WC run on TiSiGe (space group Fdd2) finished: DOS within ~0.2 eV of EF = 0.371 states/eV per atom
DFT-r2SCAN run on (001) Nb2TaW8 surface (space group C2/m), t_film = 13.7 Å finished: DOS within ~0.2 eV of EF = 0.661 states/eV per atom